Simulation summary

| Compound | Symmetry | System | Theory | Remark | Result |
|---|---|---|---|---|---|
| wurtzite AlN | P63mc | N on Al's site, net spin 1 μB at charge -3 and 0 μB at charge -4, in a metastable form at charge -3 | DD-r2SCAN | an unsure charge correction | transition level ε(-4/-3) measured from the VBM 5.66 eV; transition level ε(-4/-3) measured down from the CBM 0.98 eV |
| amorphous SiO2 with 4.1 OH per nm² | - | band of the antisymmetric Si-O stretch of O bonded to two Si (one mode per cell) at the reacting site after the step O-H* + SiH2I2 → O-SiH2I* + HI, 1.5 nm² cell | PBEsol | not checked against measurements; one small patch, and a learned potential made the glass; the product may have lower forms; rough, from few k-points | IR intensity per cell summed over both in-plane directions 510 km/mol |
| pair of neutral Br and Lu atoms in vacuum | - | lowest unrestricted SCF solution located | scalar-relativistic r2SCAN | - | N↑ − N↓ at 0.8 Å separation 0.00; N↑ − N↓ at 0.9 Å separation 2; N↑ − N↓ at 1.3 Å separation 2; N↑ − N↓ at 1.4 Å separation 0.00; N↑ − N↓ at 1.5 Å separation 0.00; N↑ − N↓ at 1.6 Å separation 0.00 |
| amorphous HfO2 film with TiN(001) top and bottom electrodes and 5.2 × 10¹⁴ cm⁻² of extra oxygen | - | O atom (bonded to 2 Ti at 1.85 to 2.08 Å and 1 Hf at 2.06 Å; 2.4 Å from the defect's centre; 1.5 Å outside the electrode's outer plane) at interstitial F (2.5 Å into the amorphous HfO2 from the electrode's outer plane) in a stack | r2SCAN ΔSCF | atoms' shifts narrowly missed their lab check; one small model of the interface; the stack has a lower, rebuilt form; includes a wider rearrangement of the stack; atoms move off their sites; the oxide's binding energies are probably too high | Fermi-level-referenced O 1s binding energy (calibrated with one measured line) 529.31 eV |